Simulation summary

compound, symmetry, case, method, remark, result
lutetium disilicate, No. 12, "substitutional Mn on the Lu site, 1/6 substitution", GGA-PBEsol, -, net spin magnetisation per cell 4 μ_B; largest local magnetic moment (spin contribution) 3.413 μ_B
Mg2IrAl3, No. 166, "substitutional Ag on the Ir site, 1/8 substitution", HISS, -, density of states N(E) averaged over approximately E_F ± 0.4 eV 0.284 states/eV per atom
MgCu2SiS4, No. 121, -, PET-OMAD-S (machine-learned potential), -, bulk elastic modulus 81 GPa
Sr2OTe, Cmcm, "Sb substituting for Te, 1 in 8", r²SCAN, -, net spin magnetisation per cell 1 μ_B
YbCuAs2, P4/nmm, "Sn substituting for As (8-fold site), 1 in 16", r²SCAN+SOC, -, density of states N(E) averaged over approximately E_F ± 0.4 eV 2.244 states/eV per atom
Zn7SSe6, No. 44, "neutral S antisite on the Se site (site 2 of 3), cell size N_atoms = 28", GW (G0W0@r²SCAN), -, calculated maximum bandgap in the neighbourhood of the Fermi energy 2.715 eV; calculated HOMO-LUMO gap 2.715 eV
Mg2Cd4Zn2PTe7, No. 8, small pair separation, r²SCAN, doubtful: the reference from which the result counts may be unsound, defect–defect interaction energy (negative if attractive) -0.213 eV
Zn2CdO3, Cmc21, -, SevenNet-l3i5 (machine-learned potential), -, V/N 13.8 Å³ per atom
Pb2MoO5, I4mm, -, BEEF-vdW, -, median photon energy of the optical transitions 5.862 eV
Ta4Nb3V, P4/mmm, "Mo substituting for Nb (14-fold site), 1 in 12", r²SCAN+SOC, -, substitution energy E_sub -0.36 eV
MnPtTe4, No. 10, -, WC, -, density of states N(E) averaged over approximately E_F ± 0.4 eV 0.516 states/eV per atom; degree of spin polarisation around E_F -20.52 %; largest local magnetic moment (spin contribution) 2.847 μ_B
Al5PAsSb3, R3m, "neutral As vacancy, 40-atom cell, from the pure elements", SCAN, doubtful: it includes the strain energy of another functional's geometry, E_form 4.04 eV
Ta3TiCu3, No. 187, -, GGA-PBEsol, -, longitudinal wave speed c_L in a polycrystal 4.896 km/s; transverse sound velocity v_t of the polycrystalline aggregate 2.598 km/s; Θ_D (elastic) 352.5 K
Nb6Ni7, -, "(10-11)-oriented film, around 8 angstroms thick, outermost niobium swapped out for zirconium", GGA-PBEsol, -, average nearest-neighbour interatomic distance 2.503 Å; out-of-plane distance between the outermost atoms 7.896 Å; substituent–host nearest-neighbor distance in the film 2.675 Å
thortveitite-type scandium pyrosilicate, -, "substitutional Na on the Sc site, 1/6 substitution", r²SCAN, -, lattice constant a 6.536 Å; unit-cell parameter b 8.627 Å; unit-cell edge length c 4.722 Å; mean distance between the dopant and its 6 nearest neighbours 2.452 Å; relative change in volume per atom 2.661 %
ordered BeSn0.5Si0.5As2, No. 82, -, r²SCAN, -, lattice constant a 5.477 Å; unit-cell edge length c 10.98 Å; calculated density 4.682 g cm⁻³; average nearest-neighbour interatomic distance 2.320 Å; mean interatomic distance between arsenic and its 4 nearest neighbouring atoms 2.381 Å
Sb2AsS2, No. 12, -, HSE, -, calculated maximum bandgap in the neighbourhood of the Fermi energy 0.631 eV; calculated HOMO-LUMO gap 0.631 eV
ordered Al0.5In0.5B2NSb2, No. 8, -, MACE-MPA-0 (machine-learned potential), -, "Voigt–Reuss–Hill shear modulus 31.80 GPa; VRH Young's modulus 83.26 GPa; highest Γ-point phonon frequency of the simulation cell 660.7 cm⁻¹; energy of mixing ΔE_mix (reference states: AlB2NSb2 and InB2NSb2, both in space group P3m1) -5.894 meV/atom; Poisson's ratio from the Hill-averaged bulk and shear moduli 0.309; longitudinal wave speed c_L in a polycrystal 4.560 km/s"
Ca4GaSb, No. 123, -, r²SCAN+SOC, -, density of states N(E) averaged over approximately E_F ± 0.4 eV 0.388 states/eV per atom
In7As2Sb5, P1, "Ga substituting for In (site 1 of 7), 1 in 14", LDA, -, calculated HOMO-LUMO gap 0.000 eV
CdHfBi, No. 69, -, EV93, -, calculated band gap E_g 0.00 eV
Ti3Zn2N, No. 213, -, LDA, -, density of states N(E) averaged over approximately E_F ± 0.4 eV 0.910 states/eV per atom
TaNb2VN4, No. 187, -, MACE-MPA-0 (machine-learned potential), -, ΔE_f -1.01 eV atom⁻¹
CrMn2Si, No. 225, "substitutional Ti on the Mn site, 1/16 substitution", r²SCAN, -, substitution energy E_sub 0.44 eV